Calculations on S2SeTeZn4 [I-4] with Stillinger-Weber (force field) yield an atomic volume of 22.8 Å³ per atom.